According to r2SCAN+rVV10, ILaNa₂O₆ (R3̄, No. 148) (biaxial ε_∥ = +1%, (112̄0) plane) has a volume of 13.9 Å³ per atom. According to GFN1-xTB (tight binding), ordered Ga₀.₅Al₀.₅P (R3m, No. 160) (+1.5% biaxial strain parallel to (0001), zero out-of-plane strain) (remark: without LO-TO splitting) has a highest zone-center phonon of 352 cm⁻¹. At the PBEsol level, Ca₅SSeTe₃ (Cm, No. 8) (remark: doubtful) shows an electron effective mass of 0.36 electron masses. According to r²SCAN, In₃Pd₃Pt₃Sc₂Zr (Imm2, No. 44) has a mean distance from Zr to its 8 nearest neighbours of 2.826 Å. At the r2SCAN+rVV10 level, Br₄F₄Pb₃Sn (Cm, No. 8) (+0.8% uniaxial deformation along [010]) (remark: doubtful: the cells may differ in a second way, such as a distortion that only some of them made, so their differences needn't come from the stated change) shows a volume of 26.5 Å³ per atom. At the revPBE0 level, the Rb-K-Ag-Bi compound Rb₃K₂AgBi₂ (R3̄m, No. 166) shows a calculated band gap of 1.22 eV. At the HSE06 level, the W-Ga compound W₃Ga (Pm3̄n, No. 223) shows a density of states within about 0.2 eV of the Fermi level of 0.289 states/eV per atom. According to SOGGA, Mg₂Pb₂S₃Se (R3m, No. 160) has a formation energy of -0.73 eV per atom. At the PBEsol level, InAuI₂ (indium gold iodide) (C2/m, No. 12) shows a formation energy of -0.34 eV per atom. At the optB86b-vdW level, GeIrPtSi (Pmn2₁, No. 31) shows a formation energy of -0.55 eV per atom. According to MVS, the Zr-Fe-Al compound Zr₂FeAl₃ (R3̄m, No. 166) has a density of states within about 0.4 eV of the Fermi level of 0.689 states/eV per atom, a spin polarisation near the Fermi level of 0.25 % and a largest spin moment on one atom of 2.743 μB. According to PBEsol, the Ba-Pt-Cd compound BaPtCd₃ (I4mm, No. 107) has a lowest optical phonon at the zone centre (negative if imaginary) of 57.08 cm⁻¹.